When K<sub>4</sub>BaH<sub>6</sub> [Cmcm, No. 63] is calculated with r²SCAN, the 3p orbital population per K atom (occupied states) is 6.0, the K 3p-band center vs. VBM (occupied states) is -12.84 eV, the 5p orbital population per Ba atom (occupied states) is 6.0, the Ba 5p-band center vs. VBM (occupied states) is -11.67 eV, the 1s orbital population per H atom (occupied states) is 1.6 and the H 1s-band center vs. VBM (occupied states) is -0.42 eV.
When AgPSe [Pnma, No. 62] is calculated with r²SCAN, the 4d orbital population per Ag atom (occupied states) is 9.8, the centre of gravity of the occupied Ag 4d states with respect to the Fermi energy is -4.38 eV, the 3p orbital population per P atom (occupied states) is 3.3, the 4p orbital population per Se atom (occupied states) is 4.6 and the centre of gravity of the occupied Se 4p states with respect to the Fermi energy is -3.48 eV.
We ran r²SCAN on Sc<sub>2</sub>Ir<sub>5</sub>Sb [Pbam, No. 55] and found that its 5p orbital population per Sb atom (occupied states) is 3.4 and its centre of gravity of the occupied Sb 5p states with respect to the Fermi energy is -5.10 eV.
We ran r²SCAN on Cs<sub>3</sub>KCd<sub>2</sub>F<sub>9</sub> [P-3m1, No. 164] and found that its 5p orbital population per Cs atom (occupied states) is 5.9, its centre of gravity of the occupied Cs 5p states with respect to the Fermi energy is -5.14 eV, its 3p orbital population per K atom (occupied states) is 6.0, its centre of gravity of the occupied K 3p states with respect to the Fermi energy is -9.75 eV, its 4d orbital population per Cd atom (occupied states) is 9.8 and its centre of gravity of the occupied Cd 4d states with respect to the Fermi energy is -5.52 eV.
We ran r²SCAN on V<sub>3</sub>Cr<sub>2</sub>Rh [P4/mmm, No. 123] and found that its 3d orbital population per V atom (occupied states) is 3.9, its centre of gravity of the occupied V 3d states with respect to the Fermi energy is -1.98 eV, its 3d orbital population per Cr atom (occupied states) is 5.2, its centre of gravity of the occupied Cr 3d states with respect to the Fermi energy is -1.89 eV, its 4d orbital population per Rh atom (occupied states) is 8.3 and its centre of gravity of the occupied Rh 4d states with respect to the Fermi energy is -3.69 eV.
When La<sub>2</sub>Cr<sub>2</sub>C<sub>2</sub>N [C2/m, No. 12] is calculated with r²SCAN, the 5d orbital population per La atom (occupied states) is 1.9, the centre of gravity of the occupied La 5d states with respect to the Fermi energy is -2.77 eV, the 4f orbital population per La atom (occupied states) is 0.2, the centre of gravity of the occupied La 4f states with respect to the Fermi energy is -2.08 eV, the 3d orbital population per Cr atom (occupied states) is 4.8 and the centre of gravity of the occupied Cr 3d states with respect to the Fermi energy is -2.58 eV.
We ran r²SCAN on Pd2TiIn [P4/mmm] and found that its 4d orbital population per Pd atom (occupied states) is 9.3, its centre of gravity of the occupied Pd 4d states with respect to the Fermi energy is -3.63 eV, its 3d orbital population per Ti atom (occupied states) is 2.7, its centre of gravity of the occupied Ti 3d states with respect to the Fermi energy is -2.36 eV, its 5s orbital population per In atom (occupied states) is 1.1 and its centre of gravity of the occupied In 5s states with respect to the Fermi energy is -6.17 eV.
We ran r2SCAN+U on Ni3Ti(PO4)4 [Pm] and found that its 3d orbital population per Ni atom (occupied states) is 8.1, its centre of gravity of the occupied Ni 3d states with respect to the Fermi energy is -3.05 eV, its 3d orbital population per Ti atom (occupied states) is 1.9, its centre of gravity of the occupied Ti 3d states with respect to the Fermi energy is -4.19 eV, its 3p orbital population per P atom (occupied states) is 1.0 and its centre of gravity of the occupied P 3p states with respect to the Fermi energy is -5.52 eV.
We ran r²SCAN on Ni<sub>6</sub>Cu<sub>2</sub>Al [P4<sub>2</sub>/mnm, No. 136] and found that its 3d orbital population per Ni atom (occupied states) is 8.9, its centre of gravity of the occupied Ni 3d states with respect to the Fermi energy is -1.87 eV, its 3d orbital population per Cu atom (occupied states) is 9.7, its centre of gravity of the occupied Cu 3d states with respect to the Fermi energy is -3.23 eV, its 3p orbital population per Al atom (occupied states) is 2.6 and its centre of gravity of the occupied Al 3p states with respect to the Fermi energy is -4.33 eV.
When PtAu6Zn [I4/mmm] is calculated with r²SCAN, the 5d orbital population per Pt atom (occupied states) is 9.3, the centre of gravity of the occupied Pt 5d states with respect to the Fermi energy is -2.73 eV, the 5d orbital population per Au atom (occupied states) is 9.8, the centre of gravity of the occupied Au 5d states with respect to the Fermi energy is -4.37 eV, the 3d orbital population per Zn atom (occupied states) is 10 and the centre of gravity of the occupied Zn 3d states with respect to the Fermi energy is -7.55 eV.
When CsGdTeSe [P6<sub>3</sub>mc, No. 186] is calculated with r2SCAN+rVV10, the 5p orbital population per Cs atom (occupied states) is 6.0, the Cs 5p-band center vs. VBM (occupied states) is -8.63 eV, the 5d orbital population per Gd atom (occupied states) is 1.8, the 4f orbital population per Gd atom (occupied states) is 7.1, the Gd 4f-band center vs. VBM (occupied states) is -4.85 eV and the 5s orbital population per Te atom (occupied states) is 1.7.
When Ni<sub>4</sub>Pt<sub>5</sub> [I4/mmm, No. 139] is calculated with r²SCAN, the 3d orbital population per Ni atom (occupied states) is 8.7, the centre of gravity of the occupied Ni 3d states with respect to the Fermi energy is -2.15 eV, the 5d orbital population per Pt atom (occupied states) is 9.0 and the centre of gravity of the occupied Pt 5d states with respect to the Fermi energy is -3.67 eV.